Relaxed structures from a DFT study of the reaction Si2H6* → 2 SiH3* on Si-terminated tetragonal WSi2(112) precovered with 9.6 CO per nm²

They can include metastable forms and reference structures, such as a clean host or a free molecule. Learned potentials proposed many of the starting structures, and made any amorphous part.

A slab (C12O12Si60W24), relaxed in rev-vdW-DF2 with the first 48 atoms held:
108
Lattice="12.8777 0 0 -3.2607 9.6582 0 0 0 27.5" pbc="T T F"
Si 3.079 3.092 6
Si 9.518 3.092 6
Si -0.154 6.311 6
Si 6.285 6.311 6
Si 3.051 9.531 6
Si 9.49 9.531 6
Si 5.51 2.3 6.67
Si 11.949 2.3 6.67
Si 2.276 5.519 6.67
Si 8.715 5.519 6.67
Si -0.957 8.739 6.67
Si 5.482 8.739 6.67
W 1.479 1.485 7.322
W 7.918 1.485 7.322
W 4.685 4.705 7.322
W 11.124 4.705 7.322
W 1.451 7.924 7.322
W 7.89 7.924 7.322
Si 3.887 0.671 7.973
Si 10.326 0.671 7.973
Si 0.654 3.89 7.973
Si 7.093 3.89 7.973
Si 3.86 7.109 7.973
Si 10.299 7.109 7.973
Si 3.085 3.098 8.643
Si 9.524 3.098 8.643
Si -0.148 6.317 8.643
Si 6.29 6.317 8.643
Si 3.057 9.537 8.643
Si 9.496 9.537 8.643
W 5.493 2.283 9.294
W 11.932 2.283 9.294
W 2.26 5.503 9.294
W 8.699 5.503 9.294
W -0.973 8.722 9.294
W 5.465 8.722 9.294
Si 1.462 1.468 9.946
Si 7.901 1.468 9.946
Si 4.668 4.688 9.946
Si 11.107 4.688 9.946
Si 1.435 7.907 9.946
Si 7.874 7.907 9.946
Si 3.893 0.676 10.616
Si 10.332 0.676 10.616
Si 0.66 3.896 10.616
Si 7.099 3.896 10.616
Si 3.866 7.115 10.616
Si 10.304 7.115 10.616
W 9.481 9.538 11.217
W 3.101 3.081 11.34
W 9.482 3.073 11.34
W -0.158 6.313 11.307
W 6.301 6.322 11.325
W 3.04 9.512 11.311
Si 8.792 5.474 11.832
Si 5.492 2.269 11.87
Si -0.965 8.684 11.879
Si 5.432 8.738 11.941
Si 11.915 2.267 11.993
Si 2.25 5.511 11.963
Si 7.944 8.169 12.507
Si 4.694 4.75 12.575
Si 1.36 1.467 12.684
Si 7.882 1.508 12.713
Si 11.123 4.74 12.696
Si 1.438 7.892 12.698
W 0.672 3.914 13.163
W 3.914 0.619 13.274
W 10.294 7.117 13.273
W 10.255 0.742 13.379
W 7.056 3.92 13.384
W 3.883 7.112 13.387
Si 6.35 0.013 13.849
Si 2.935 2.956 13.925
Si 9.557 3.23 13.883
Si -0.248 6.266 13.928
Si 7.783 6.292 13.861
Si -1.695 9.31 14.191
Si 5.235 2.515 14.427
Si 6.133 8.032 14.412
Si -0.662 2.461 14.675
Si 2.375 5.325 14.668
Si 5.355 5.529 14.936
C 9.2 0.926 15.063
C 0.681 9.524 15.129
Si 11.984 0.201 15.261
C 7.605 3.834 15.319
C 10.133 6.883 15.273
C 3.496 7.709 15.272
C 10.837 3.456 15.579
C 0.901 6.141 15.619
C 1.095 0.19 15.978
C 3.783 4.795 16.007
O 8.622 1.02 16.08
C 6.198 7.046 16.116
O 0.774 9.109 16.217
C 5.344 2.178 16.267
O 10.049 6.783 16.427
O 3.358 7.919 16.414
O 7.807 3.855 16.467
O 10.591 3.972 16.611
O 0.478 6.17 16.733
O 1.52 0.72 16.95
C 11.365 0.657 16.975
O 3.647 4.492 17.156
O 6.629 7.084 17.222
O 5.326 2.084 17.404
O 11.273 0.767 18.112
